crystal; system; method; remark; result
adsorbed Al(acac)(CH3)2 on copper (111); acac: acetylacetonate; detailed balance with unit sticking on r2SCAN+rVV10//rev-vdW-DF2; the same calculation in rev-vdW-DF2 missed its lab check on binding energies; "log₁₀ of the desorption rate coefficient in s⁻¹ at 200 °C 7.4; log₁₀ of the desorption rate coefficient in s⁻¹ at 300 °C 9.0; log₁₀ of the desorption rate coefficient in s⁻¹ at 400 °C 10.1"
P(CH3)3 adsorbate on Al/Cu-terminated θ-phase CuAl2(101); -; detailed balance with unit sticking on r2SCAN+rVV10//rev-vdW-DF2; the same calculation in rev-vdW-DF2 missed its lab check on binding energies; "log₁₀ of the desorption rate coefficient in s⁻¹ at 200 °C 1.7; log₁₀ of the desorption rate coefficient in s⁻¹ at 300 °C 4.2; log₁₀ of the desorption rate coefficient in s⁻¹ at 400 °C 6.0"
Co(iPr-dad)2 adsorbed on Co/Si-terminated CoSi2(110); iPr-dad: 1,4-diisopropyl-1,4-diazabutadiene; detailed balance with unit sticking on r2SCAN+rVV10//rev-vdW-DF2; the same calculation in rev-vdW-DF2 missed its lab check on binding energies; "log₁₀ of the desorption rate coefficient in s⁻¹ at 200 °C 2.9; log₁₀ of the desorption rate coefficient in s⁻¹ at 300 °C 6.0; log₁₀ of the desorption rate coefficient in s⁻¹ at 400 °C 8.1"
CH3CHCH2 surface species on a NiAl(100) slab with aluminum termination; -; detailed balance with unit sticking on r2SCAN+rVV10//rev-vdW-DF2; the same calculation in rev-vdW-DF2 missed its lab check on binding energies; "log₁₀ of the desorption rate coefficient in s⁻¹ at 200 °C -1.4; log₁₀ of the desorption rate coefficient in s⁻¹ at 300 °C 1.9; log₁₀ of the desorption rate coefficient in s⁻¹ at 400 °C 4.1"
MeCpH adsorbed on Ir(100); MeCpH: 1-methylcyclopentadiene; detailed balance with unit sticking on optB88-vdW//rev-vdW-DF2; the same calculation in rev-vdW-DF2 missed its lab check on binding energies; "log₁₀ of the desorption rate coefficient in s⁻¹ at 200 °C -11.9; log₁₀ of the desorption rate coefficient in s⁻¹ at 300 °C -6.5; log₁₀ of the desorption rate coefficient in s⁻¹ at 400 °C -2.7"
CHCCHCHCCH_ads on rhodium (100); -; detailed balance with unit sticking on optB88-vdW//rev-vdW-DF2; the same calculation in rev-vdW-DF2 missed its lab check on binding energies; "log₁₀ of the desorption rate coefficient in s⁻¹ at 200 °C -46.2; log₁₀ of the desorption rate coefficient in s⁻¹ at 300 °C -34.5; log₁₀ of the desorption rate coefficient in s⁻¹ at 400 °C -26.3"
CH3I on the Ni/Si-terminated NiSi(010) surface (b < a < c setting); -; detailed balance with unit sticking on rev-vdW-DF2; this method missed its lab check on binding energies; "log₁₀ of the desorption rate coefficient in s⁻¹ at 200 °C 8.6; log₁₀ of the desorption rate coefficient in s⁻¹ at 300 °C 9.6; log₁₀ of the desorption rate coefficient in s⁻¹ at 400 °C 10.3"
AlH2(iPr-amd) adsorbed on Al-terminated Ni2Al3(10-11); iPr-amd: N,N'-diisopropylacetamidinate; detailed balance with unit sticking on r2SCAN+rVV10//rev-vdW-DF2; the same calculation in rev-vdW-DF2 missed its lab check on binding energies; "log₁₀ of the desorption rate coefficient in s⁻¹ at 200 °C -3.3; log₁₀ of the desorption rate coefficient in s⁻¹ at 300 °C 0.9; log₁₀ of the desorption rate coefficient in s⁻¹ at 400 °C 3.8"
Al(Me-amd)(CH3)2 adsorbed on the (0001) surface of Co; Me-amd: N,N'-dimethylacetamidinate; detailed balance with unit sticking on optB88-vdW//rev-vdW-DF2; the same calculation in rev-vdW-DF2 missed its lab check on binding energies; log₁₀ of the desorption rate coefficient in s⁻¹ at 200 °C 2.7
ZnCl2_ads on tungsten (110); -; detailed balance with unit sticking on RPBE//rev-vdW-DF2; "the same calculation in rev-vdW-DF2 missed its lab check on binding energies; some starts fell apart, so it may be short-lived"; "log₁₀ of the desorption rate coefficient in s⁻¹ at 200 °C 3.0; log₁₀ of the desorption rate coefficient in s⁻¹ at 300 °C 5.1; log₁₀ of the desorption rate coefficient in s⁻¹ at 400 °C 6.5"
HCl on the Al/Ru-terminated (110) surface of RuAl; -; detailed balance with unit sticking on rev-vdW-DF2; this method missed its lab check on binding energies; "log₁₀ of the desorption rate coefficient in s⁻¹ at 200 °C 10.4; log₁₀ of the desorption rate coefficient in s⁻¹ at 300 °C 11.0; log₁₀ of the desorption rate coefficient in s⁻¹ at 400 °C 11.4"
CH3NH2 adsorbed on Al-terminated D023-ZrAl3(110); -; detailed balance with unit sticking on optB88-vdW//rev-vdW-DF2; the same calculation in rev-vdW-DF2 missed its lab check on binding energies; "log₁₀ of the desorption rate coefficient in s⁻¹ at 200 °C 5.2; log₁₀ of the desorption rate coefficient in s⁻¹ at 300 °C 7.1; log₁₀ of the desorption rate coefficient in s⁻¹ at 400 °C 8.4"
SiI4 adsorbed on Si-terminated HfSi(210) (axes b < c < a); -; detailed balance with unit sticking on r2SCAN+rVV10//rev-vdW-DF2; "the same calculation in rev-vdW-DF2 missed its lab check on binding energies; an adsorbate has partly split; a pose with a barely broken bond is lower; some starts fell apart, so it may be short-lived"; "log₁₀ of the desorption rate coefficient in s⁻¹ at 200 °C -18.0; log₁₀ of the desorption rate coefficient in s⁻¹ at 300 °C -12.1; log₁₀ of the desorption rate coefficient in s⁻¹ at 400 °C -7.9"